Simulation summary

With PBEsol ΔSCF on r2SCAN+rVV10 geometries, we obtain for an O atom (bonded to C and Ru, and to Ru of the surface; O-C 1.39 Å, O-Ru 2.08 Å, O-surface Ru 2.04 Å) of intact adsorbed Ru(acac)3 on bare Ru(0001) (coverage 0.63 per nm²) (remark: not checked against measurements; partly dissociated, with a bond stretched by over 18%) an E$_B$(O 1s) + Φ(adsorbate-free surface) − E$_B$(O 1s of O bonded to 2 H in gas-phase H$_2$O) of -3.27 eV.

Calculations on an O atom (bonded to 1 H at 1.05 Å and 2 Si at 1.72 Å; bonded to the added H; 4.2 Å into the amorphous SiO2 from the interface) at interstitial H (charge +1; 4.8 Å into the amorphous SiO2 from the interface) in a stack of SiO$_2$-covered Si(001) strained by 1.5% in biaxial compression with r2SCAN ΔSCF on HSE06 geometries (remark: atoms' shifts narrowly missed their lab check; one small model of the interface) yield an O 1s BE shift (reference: mean peak position inside the amorphous SiO$_2$, defect absent) of 2.80 eV.

With r2SCAN ΔSCF on HSE06 geometries, we obtain for an O atom (bonded to 2 Si at 1.62 Å with an angle of 147°; 3.4 Å from the defect's centre; 2.5 Å into the amorphous SiO2 from the Si0.75Ge0.25/SiO2 interface at the channel's upper face) at a Si dangling bond (backed by one Ge, one O and one Si) with added CH3 (charge 0; 0.2 Å into the amorphous SiO2 from the Si0.75Ge0.25/SiO2 interface at the channel's upper face) in a stack of HfO$_2$ with an interfacial layer of SiO$_2$ on Si$_{0.75}$Ge$_{0.25}$(001) strained to match silicon (remark: atoms' shifts narrowly missed their lab check; one small model of the interface; the alloy is an ordered stand-in) an O 1s XPS chemical shift from the mean line inside the amorphous SiO$_2$ on the top face of the channel in the defect-free stack of 0.00 eV.

With HSE06 ΔSCF on r2SCAN geometries, we obtain for an O atom (neighbours In at 2.06 Å (which has 5 O), In at 2.15 Å (6 O), In at 2.20 Å (6 O), In at 2.36 Å (6 O)) in amorphous indium gallium oxide with an atomic In:Ga ratio of 2:1 (defect-free, quenched sample 3) (remark: not checked against measurements; a learned potential made the glass) an oxygen 1s core-level binding energy minus its mean value in the film without defects of 0.31 eV.

Calculations on an O atom (bonded to 1 Si at 1.66 Å and 1 Al at 1.70 Å with an angle of 148°; 3.3 Å from the defect's centre; 1.2 Å into the amorphous Al2SiO5 from the interface at the N face (000-1) of GaN) at an N dangling bond (backed by three Ga) with O in place of the N (charge 0; 1.2 Å into the GaN from the interface at the N face (000-1) of GaN) in a stack of Al2SiO5 on GaN(0001) with HSE06 ΔSCF (remark: atoms' shifts narrowly missed their lab check; one small model of the interface) yield an O 1s chemical shift relative to the same atom in the absence of the defect of -0.08 eV.

With HSE06 ΔSCF on r2SCAN geometries, we obtain for Mg on Hf's site next to interstitial Cu in monoclinic HfO2 (P21/c) (charge -3, atom: O with 1 Cu at 2.01 Å, 2 Hf at 2.07 to 2.09 Å, 1 Mg at 2.09 Å and 1 O at 2.54 Å, 2.0 Å from the defect) (remark: such values missed their lab check) an O 1s XPS chemical shift vs. the equivalent site in the defect-free crystal of -1.32 eV and a ΔE$_B$(O 1s) relative to the perfect-crystal O site average of -1.58 eV.

Calculations on an O atom (bonded to 2 Si at 1.62 to 1.65 Å with an angle of 118°; 4.5 Å from the defect's centre; 0.5 Å into the amorphous SiO2 from the interface) at an O vacancy (charge 0; 1.7 Å into the amorphous SiO2 from the interface) in a stack of SiO$_2$ film on (11$\bar{2}$0)-oriented 4H-SiC with PBEsol ΔSCF on HSE06 geometries (remark: atoms' shifts narrowly missed their lab check; one small model of the interface) yield an O 1s chemical shift relative to the same atom in the absence of the defect of 0.00 eV, an initial-state contribution to the O 1s core-level shift relative to the same atom without the defect of 0.00 eV and a final-state relaxation contribution to the O 1s BE shift vs. the same atom with no defect of 0.00 eV.

Calculations on an O atom (neighbours Zn at 2.06 Å (which has 5 O), In at 2.07 Å (5 O), In at 2.13 Å (5 O), In at 2.52 Å (4 O); 3.06 Å from the defect) at an O vacancy holding one H (charge -1; as H on metal; the missing O was bonded to 4 In; nearest metals In at 1.9 Å, In at 2.0 Å, In at 2.3 Å, In at 2.9 Å and Zn at 3.7 Å) in amorphous In-Zn oxide (In:Zn = 5:1) with LAK ΔSCF on r2SCAN geometries (remark: not checked against measurements; a learned potential made the glass; it may ionize in a larger cell; metals trap two of the electrons, and in HSE06 such forms are almost never as stable as charge +1; without the cell's charged background, about 0.2 eV higher per unit of positive charge) yield an oxygen 1s core-level binding energy minus its mean value in the film without defects of -0.39 eV.

Calculations on an O atom (bonded to C, and to Ge of the surface; accepting an H bond from O) of intact adsorbed hexafluoroacetylacetone (enol) on bare Ge(100), with buckled dimers (p(2×2)) (coverage 0.78 per nm²) with PBEsol ΔSCF on r2SCAN+rVV10 geometries (remark: not checked against measurements) yield a core-level O 1s binding-energy shift relative to O bonded to C in gaseous Hhfac of -2.39 eV.

With LAK ΔSCF on r2SCAN geometries, we obtain for an O atom (neighbours Ga at 1.81 Å (which has 4 O), In at 2.07 Å (4 O), In at 2.42 Å (6 O); 2.03 Å from the defect) at an O vacancy (charge +2; the missing O was bonded to 1 In and 2 Ga; nearest metals Ga at 2.0 Å, In at 2.4 Å, Ga at 3.0 Å, Ga at 3.1 Å and Ga at 3.2 Å) in a-In–Ga–Zn–O with cation ratio In:Ga:Zn = 1:2:1 (remark: not checked against measurements; a learned potential made the glass; without the cell's charged background, about 0.2 eV higher per unit of positive charge) an oxygen 1s core-level binding energy minus its mean value in the film without defects of -0.25 eV.

Calculations on an O atom (bonded to 2 Ge at 1.73 to 1.79 Å with an angle of 136°; 3.6 Å from the defect's centre; 0.5 Å into the amorphous GeO2 from the interface) at a Ge dangling bond (backed by three Ge) (charge 0; spin moment 1 μB; 1.0 Å into the Ge from the interface) in a stack of (111)Ge/GeO$_2$ structure with r2SCAN ΔSCF on HSE06 geometries (remark: atoms' shifts narrowly missed their lab check; one small model of the interface; the mean of any spin-split line) yield an O 1s BE shift (reference: mean peak position inside the amorphous GeO$_2$, defect absent) of -0.94 eV.

With r2SCAN ΔSCF, we obtain for the $\mathrm{Hf_{In}}$–$\mathrm{Zn_{In}}$ complex in bixbyite In$_2$O$_3$ (charge 0, on the In site with 6 O at 2.13 to 2.23 Å and the In site with 6 O at 2.18 Å, atom: O with 1 Hf at 2.12 Å, 2 In at 2.13 to 2.19 Å and 1 Zn at 2.24 Å, 2.1 Å from the defect) (remark: such values missed their lab check) an O 1s core-level shift relative to the perfect crystal of -0.10 eV, an initial-state contribution to the O 1s core-level shift relative to the perfect crystal of -0.21 eV and a screening contribution to the O 1s binding-energy shift with respect to the pristine crystal of 0.11 eV.

With HSE06 ΔSCF on HSE06+D3(BJ) geometries, we obtain for an O atom (bonded to 3 Hf at 2.03 to 2.24 Å; 2.1 Å from the defect's centre; 1.3 Å into the amorphous HfO2 from the interface) at an O vacancy (charge 0; 1.5 Å into the amorphous HfO2 from the interface) in a stack of a-HfO$_2$/1L-WSe$_2$ heterostructure (remark: atoms' shifts narrowly missed their lab check; one small model of the interface) an O 1s chemical shift relative to the same atom in the absence of the defect of 0.53 eV.

Calculations on an O atom (of a hydroxyl; neighbours In at 2.11 Å (which has 5 O), In at 2.12 Å (6 O); H at 0.973 Å; 0.97 Å from the defect) at interstitial H (charge +1; as a hydroxyl; nearest metals In at 2.7 Å, In at 2.7 Å, In at 2.8 Å, Ga at 3.0 Å and Ga at 3.4 Å) in amorphous indium gallium oxide with an atomic In:Ga ratio of 1:1 with LAK ΔSCF on r2SCAN geometries (remark: a learned potential made the glass; without the cell's charged background, about 0.2 eV higher per unit of positive charge) yield an oxygen 1s core-level binding energy minus its mean value in the film without defects of 1.28 eV.

Calculations on the $\mathrm{In_{Ga}}$–$\mathrm{Si_{Ga}}$ complex in β-Ga$_2$O$_3$ (C2/m, #12) (charge +1, on the Ga site with 6 O at 1.94 to 2.07 Å and the Ga site with 4 O at 1.84 to 1.87 Å, atom: O with 1 Si at 1.64 Å, 1 Ga at 1.88 Å and 1 In at 2.16 Å, 1.6 Å from the defect) with PBEsol ΔSCF on r2SCAN geometries (remark: such values missed their lab check) yield an O 1s XPS chemical shift vs. the equivalent site in the defect-free crystal of 1.07 eV and a ΔE$_B$(O 1s) relative to the perfect-crystal O site average of 1.18 eV.

With r2SCAN ΔSCF, we obtain for an O atom (neighbours Ga at 1.80 Å (which has 4 O), Ga at 1.92 Å (5 O), In at 2.10 Å (5 O); 2.4 Å from the defect) at an O vacancy holding one H (charge -1; as H on metal; the missing O was bonded to 1 In and 2 Ga; nearest metals Ga at 1.6 Å, In at 1.7 Å, Ga at 2.2 Å, Ga at 3.3 Å and In at 3.4 Å) in amorphous indium gallium oxide with an atomic In:Ga ratio of 1:5 (remark: not checked against measurements; a learned potential made the glass; metals trap two of the electrons, and in HSE06 such forms are almost never as stable as charge +1; includes a lasting rearrangement of the glass; without the cell's charged background, about 0.2 eV higher per unit of positive charge) an oxygen 1s core-level binding energy minus its mean value in the film without defects of -0.54 eV.